Computed values

| crystal | symmetry | case | functional | remark | result |
|---|---|---|---|---|---|
| ZrVSe4(001) | P21 | film 13.1 angstroms in thickness | HSE06 | - | work function 5.0 eV |
| Hf2Fe3Sn | P63/mmc | V_Hf^0, 36-atom supercell | mBEEF | doubtful | net spin moment of the cell 28.84 μB |
| Ba3Ga2 | - | film, in (110) orientation,, thickness ≈ 12 Å | PBEsol | - | work function 2.4 eV |
| CuInHf2O6 | R3 | In_Hf^0 (site 1 of 2), 40-atom supercell | r2SCAN+D3(BJ) | - | mean outward shift of the defect site's first shell of neighbours 0.081 Å; largest shift of a host atom 0.167 Å |
| Cu2GeS3 (copper germanium sulphide) | Imm2 | Mg_Cu, site fraction 1/10 | r2SCAN+rVV10 | - | density of states within about 0.4 eV of the Fermi level 0.120 states/eV per atom |
| ScTi3 | Pmmn | V_Ti^0 (site 1 of 2), 32-atom supercell | vdW-DF | - | density of states within about 0.4 eV of the Fermi level 1.391 states/eV per atom |
| Sc2Rh5ZnB2 | P4/mbm | N_B, site fraction 1/8 | r2SCAN+SOC | - | density of states within about 0.4 eV of the Fermi level 0.342 states/eV per atom |
| InAlGa2P3Sb | Pm | - | GAM | - | bulk modulus 61 GPa |